Calculated properties

Calculations on a freestanding 1.12 nm thick membrane with (101) surface orientation, made of copper dialuminide (space group I4/mcm, tetragonal) (atomic layers: 18, termination: Al on Cu (both surfaces), as-cut outer layer spacing: 0.34 Å, adsorbate: O (ordered, top surface), coverage: 4.3 atoms/nm²) with r2SCAN meta-GGA yield an adsorbate height h_O measured from the film's topmost atom of 0.92 Å, a shortest O–Al adsorbate–substrate distance of 1.75 Å and a shortest O–Cu adsorbate–substrate distance of 2.17 Å.